formula, case, method, remark, result
the reaction Rh(cod)(Cp)* → Rh(cyclo[CH2CH2CHCHCH2CHCHCH])(Cp)* + H* on Rh(211) precovered with 11.2 H per nm², "1.78 nm² cell, cod: 1,5-cyclooctadiene", RPBE//rev-vdW-DF2, "the barrier may be too high, as the path starts above the reactants' lowest state", "TS energy vs. gas-phase reactant 1.90 eV; transition-state energy relative to that on the clean surface, both referenced to the gas phase 1.19 eV"
"dissociation of adsorbed SiH3N(CH3)2 into adsorbed SiH2N(CH3)2 and adsorbed H on Ni-terminated δ-Ni2Si(100), axes ordered b < a < c, at a PF3 precoverage of 2.9 nm⁻²", A = 1.05 nm², optB88-vdW//rev-vdW-DF2, "the same calculation in rev-vdW-DF2 missed its lab check on clean surfaces' barriers; the layer rearranges into a higher form than its reference, and a lower one may exist", "TS energy vs. gas-phase reactant -1.87 eV; transition-state energy relative to that on the clean surface, both referenced to the gas phase 0.11 eV"
N2O* → NO* + N* on Mo(110) precovered with 1.8 CH2CHCHCH2/nm², A = 1.12 nm², optB88-vdW//rev-vdW-DF2, "the same calculation in rev-vdW-DF2 missed its lab check on clean surfaces' barriers; the layer has a lower arrangement that the search missed; the layer rearranges into a higher form than its reference, and a lower one may exist", TS energy vs. gas-phase reactant -2.54 eV
the reaction Ti(N(CH3)2)2Cl2* → Ti(CH3NCH2)(N(CH3)2)Cl2* + H* on Si-terminated C54-TiSi2(111) precovered with 8.8 Si per nm², 1.36 nm² cell, RPBE//rev-vdW-DF2, -, TS energy vs. gas-phase reactant 1.55 eV